Computed values

With rev-vdW-DF2+U, we obtain for rhombohedral TiBiRu2O6 (R3) (remark: doubtful: it includes the strain energy of another functional's geometry) a mixing energy relative to BiRuO3 and TiRuO3 in the R3c structure of 93.23 meV per atom.